Calculated properties

We ran GGA-PBEsol on monoclinic AlIn5As6 (#8) and found that its bulk elastic modulus is 57 GPa. We ran GGA-PBE on trigonal Ga3AlAs2Sb2 (#156) and found that its bulk elastic modulus is 53 GPa.